Task: estimate the r²SCAN result for the Mössbauer signal from 121Sb nuclei in Hf3Pt3Sb4 (space group No. 220).
Answer: Sb isomer shift δ (vs. InSb) 1.31 mm/s, electric quadrupole interaction parameter eQV_zz for antimony 7.00 mm/s, principal component of the electric field gradient at the antimony site -16.0 ×10²¹ V/m² and η of the EFG at Sb 0.00

Q: What does r2SCAN+rVV10 give for the Mössbauer signal from 121Sb nuclei in CsMnSbSe3 (space group No. 36)?
A: The Sb isomer shift δ (vs. InSb) is -7.39 mm/s, the electric quadrupole interaction parameter eQV_zz for antimony is 1.80 mm/s, the principal component of the electric field gradient at the antimony site is -4.11 ×10²¹ V/m² and the η of the EFG at Sb is 0.25.

Q: What does r²SCAN give for the Mössbauer signal from 121Sb nuclei in NiSbY (space group No. 186)?
A: The Sb isomer shift δ (vs. InSb) is 2.30 mm/s, the electric quadrupole interaction parameter eQV_zz for antimony is -3.64 mm/s, the principal component of the electric field gradient at the antimony site is 8.30 ×10²¹ V/m² and the η of the EFG at Sb is 0.00.

Task: estimate the r²SCAN result for the Mössbauer signal from 121Sb nuclei in Pt8Sb2Y (space group No. 12).
Answer: Sb isomer shift δ (vs. InSb) 2.36 mm/s, electric quadrupole interaction parameter eQV_zz for antimony 2.06 mm/s, principal component of the electric field gradient at the antimony site -4.69 ×10²¹ V/m² and η of the EFG at Sb 0.11

Q: What does r²SCAN give for the Mössbauer signal from 121Sb nuclei in Cu3SbSe4 (space group No. 31)?
A: The Sb isomer shift δ (vs. InSb) is -1.97 mm/s, the electric quadrupole interaction parameter eQV_zz for antimony is -0.44 mm/s, the principal component of the electric field gradient at the antimony site is 1.01 ×10²¹ V/m² and the η of the EFG at Sb is 0.81.

Q: What does r²SCAN give for the 121Sb Mössbauer spectrum of Ag4SbSe (space group P4/mmm)?
A: The Sb isomer shift δ (vs. InSb) is 0.00 mm/s, the electric quadrupole interaction parameter eQV_zz for antimony is 3.65 mm/s, the principal component of the electric field gradient at the antimony site is -8.33 ×10²¹ V/m² and the η of the EFG at Sb is 0.00.

Q: What does r²SCAN give for the Mössbauer signal from 121Sb nuclei in LaNRu2Sb (space group No. 63)?
A: The Sb isomer shift δ (vs. InSb) is 2.72 mm/s, the electric quadrupole interaction parameter eQV_zz for antimony is -1.90 mm/s, the principal component of the electric field gradient at the antimony site is 4.34 ×10²¹ V/m² and the η of the EFG at Sb is 0.39.

Task: estimate the r²SCAN result for the Mössbauer signal from 121Sb nuclei in BiPd6SbSr2 (space group No. 12).
Answer: Sb isomer shift δ (vs. InSb) 2.24 mm/s, electric quadrupole interaction parameter eQV_zz for antimony -5.04 mm/s, principal component of the electric field gradient at the antimony site 11.5 ×10²¹ V/m² and η of the EFG at Sb 0.46

Q: What does r²SCAN give for the Mössbauer signal from 121Sb nuclei in Rh3Sb2Sr2 (space group No. 12)?
A: The Sb isomer shift δ (vs. InSb) is 1.86 mm/s, the electric quadrupole interaction parameter eQV_zz for antimony is -1.66 mm/s, the principal component of the electric field gradient at the antimony site is 3.78 ×10²¹ V/m² and the η of the EFG at Sb is 0.64.

Q: What does r²SCAN give for the Mössbauer signal from 121Sb nuclei in Mn3O8Sb (space group No. 186)?
A: The Sb isomer shift δ (vs. InSb) is 7.20 mm/s, the electric quadrupole interaction parameter eQV_zz for antimony is 2.16 mm/s, the principal component of the electric field gradient at the antimony site is -4.94 ×10²¹ V/m² and the η of the EFG at Sb is 0.00.

Task: estimate the r2SCAN+rVV10 result for the Mössbauer signal from 121Sb nuclei in Br6ClCs2Sb (space group No. 225).
Answer: Sb isomer shift δ (vs. InSb) 0.25 mm/s and electric quadrupole interaction parameter eQV_zz for antimony 0.00 mm/s

Task: estimate the r²SCAN result for the Mössbauer signal from 121Sb nuclei in RhSbTa6 (space group No. 200).
Answer: Sb isomer shift δ (vs. InSb) 3.44 mm/s and electric quadrupole interaction parameter eQV_zz for antimony 0.00 mm/s

Task: estimate the r2SCAN+rVV10 result for the Mössbauer signal from 121Sb nuclei in CeSb2Te6Tl3 (space group No. 12).
Answer: Sb isomer shift δ (vs. InSb) -6.77 mm/s, electric quadrupole interaction parameter eQV_zz for antimony 1.28 mm/s, principal component of the electric field gradient at the antimony site -2.93 ×10²¹ V/m² and η of the EFG at Sb 0.23

Task: estimate the r²SCAN result for the 121Sb Mössbauer spectrum of RhPtSb (space group F-43m).
Answer: Sb isomer shift δ (vs. InSb) 3.20 mm/s and electric quadrupole interaction parameter eQV_zz for antimony 0.00 mm/s

Q: What does r²SCAN give for the Mössbauer signal from 121Sb nuclei in costibite cobalt antimony sulfide?
A: The Sb isomer shift δ (vs. InSb) is -0.53 mm/s, the electric quadrupole interaction parameter eQV_zz for antimony is -16.31 mm/s, the principal component of the electric field gradient at the antimony site is 37.2 ×10²¹ V/m² and the η of the EFG at Sb is 0.21.

Q: What does r²SCAN give for the Mössbauer signal from 121Sb nuclei in SbSc2Se (space group No. 62)?
A: The Sb isomer shift δ (vs. InSb) is 1.63 mm/s, the electric quadrupole interaction parameter eQV_zz for antimony is 0.64 mm/s, the principal component of the electric field gradient at the antimony site is -1.45 ×10²¹ V/m² and the η of the EFG at Sb is 0.03.

Task: estimate the r²SCAN result for the Mössbauer signal from 121Sb nuclei in CSbSc2 (space group No. 194).
Answer: Sb isomer shift δ (vs. InSb) -0.62 mm/s, electric quadrupole interaction parameter eQV_zz for antimony 15.07 mm/s, principal component of the electric field gradient at the antimony site -34.4 ×10²¹ V/m² and η of the EFG at Sb 0.00

Q: What does r2SCAN+rVV10 give for the Mössbauer signal from 121Sb nuclei in Ba5Sb2 (space group No. 15)?
A: The Sb isomer shift δ (vs. InSb) is 1.04 mm/s.

Task: estimate the r2SCAN+rVV10 result for the Mössbauer signal from 121Sb nuclei in Ca5GeSb2 (space group No. 62).
Answer: Sb isomer shift δ (vs. InSb) 1.48 mm/s, electric quadrupole interaction parameter eQV_zz for antimony -2.09 mm/s, principal component of the electric field gradient at the antimony site 4.77 ×10²¹ V/m² and η of the EFG at Sb 0.68

Q: What does r2SCAN+rVV10 give for the 121Sb Mössbauer spectrum of Tl2AgSbBr6 (space group P21/c)?
A: The Sb isomer shift δ (vs. InSb) is -9.44 mm/s, the electric quadrupole interaction parameter eQV_zz for antimony is -0.39 mm/s, the principal component of the electric field gradient at the antimony site is 0.88 ×10²¹ V/m² and the η of the EFG at Sb is 0.28.

Task: estimate the r2SCAN+rVV10 result for the Mössbauer signal from 121Sb nuclei in GeLa4NSb (space group No. 63).
Answer: Sb isomer shift δ (vs. InSb) 1.50 mm/s, electric quadrupole interaction parameter eQV_zz for antimony 2.76 mm/s, principal component of the electric field gradient at the antimony site -6.29 ×10²¹ V/m² and η of the EFG at Sb 0.62

Task: estimate the r2SCAN+rVV10 result for the Mössbauer signal from 121Sb nuclei in Br2O3Sb2Sn (space group No. 11).
Answer: Sb isomer shift δ (vs. InSb) -4.35 mm/s, electric quadrupole interaction parameter eQV_zz for antimony 17.21 mm/s, principal component of the electric field gradient at the antimony site -39.3 ×10²¹ V/m² and η of the EFG at Sb 0.33

Q: What does r²SCAN give for the Mössbauer signal from 121Sb nuclei in AcORhSb (space group No. 129)?
A: The Sb isomer shift δ (vs. InSb) is 1.18 mm/s, the electric quadrupole interaction parameter eQV_zz for antimony is 2.02 mm/s, the principal component of the electric field gradient at the antimony site is -4.61 ×10²¹ V/m² and the η of the EFG at Sb is 0.00.

Q: What does r²SCAN give for the 121Sb Mössbauer spectrum of Na4Au2SbAs (space group Amm2)?
A: The Sb isomer shift δ (vs. InSb) is 1.04 mm/s, the electric quadrupole interaction parameter eQV_zz for antimony is 5.67 mm/s, the principal component of the electric field gradient at the antimony site is -12.9 ×10²¹ V/m² and the η of the EFG at Sb is 0.37.

Task: estimate the r²SCAN result for the Mössbauer signal from 121Sb nuclei in CSb6Ti10 (space group No. 162).
Answer: Sb isomer shift δ (vs. InSb) 1.91 mm/s, electric quadrupole interaction parameter eQV_zz for antimony 6.94 mm/s, principal component of the electric field gradient at the antimony site -15.8 ×10²¹ V/m² and η of the EFG at Sb 0.81

Q: What does r2SCAN+rVV10 give for the Mössbauer signal from 121Sb nuclei in Sb3Tm5 (space group No. 193)?
A: The Sb isomer shift δ (vs. InSb) is 1.78 mm/s, the electric quadrupole interaction parameter eQV_zz for antimony is -2.80 mm/s, the principal component of the electric field gradient at the antimony site is 6.38 ×10²¹ V/m² and the η of the EFG at Sb is 0.13.

Q: What does r2SCAN+rVV10 give for the Mössbauer signal from 121Sb nuclei in La6SbSe5 (space group No. 12)?
A: The Sb isomer shift δ (vs. InSb) is 1.23 mm/s, the electric quadrupole interaction parameter eQV_zz for antimony is 0.17 mm/s, the principal component of the electric field gradient at the antimony site is -0.39 ×10²¹ V/m² and the η of the EFG at Sb is 0.11.

Q: What does r²SCAN give for the Mössbauer signal from 121Sb nuclei in Ru4SbZr3 (space group No. 166)?
A: The Sb isomer shift δ (vs. InSb) is 2.99 mm/s, the electric quadrupole interaction parameter eQV_zz for antimony is 0.18 mm/s, the principal component of the electric field gradient at the antimony site is -0.41 ×10²¹ V/m² and the η of the EFG at Sb is 0.00.

Q: What does r²SCAN give for the Mössbauer signal from 121Sb nuclei in NbPd14Sb (space group No. 123)?
A: The Sb isomer shift δ (vs. InSb) is 1.99 mm/s, the electric quadrupole interaction parameter eQV_zz for antimony is 2.10 mm/s, the principal component of the electric field gradient at the antimony site is -4.79 ×10²¹ V/m² and the η of the EFG at Sb is 0.00.

Task: estimate the r2SCAN+rVV10 result for the Mössbauer signal from 121Sb nuclei in AsBi2Sb (space group No. 166).
Answer: Sb isomer shift δ (vs. InSb) -1.38 mm/s, electric quadrupole interaction parameter eQV_zz for antimony -0.88 mm/s, principal component of the electric field gradient at the antimony site 2.02 ×10²¹ V/m² and η of the EFG at Sb 0.00

Task: estimate the r2SCAN+rVV10 result for the Mössbauer signal from 121Sb nuclei in Al2BaSb2 (space group No. 166).
Answer: Sb isomer shift δ (vs. InSb) 1.22 mm/s, electric quadrupole interaction parameter eQV_zz for antimony 5.20 mm/s, principal component of the electric field gradient at the antimony site -11.9 ×10²¹ V/m² and η of the EFG at Sb 0.00

Task: estimate the r²SCAN result for the Mössbauer signal from 121Sb nuclei in GaNi6Sb (space group No. 123).
Answer: Sb isomer shift δ (vs. InSb) 2.74 mm/s, electric quadrupole interaction parameter eQV_zz for antimony -1.43 mm/s, principal component of the electric field gradient at the antimony site 3.26 ×10²¹ V/m² and η of the EFG at Sb 0.00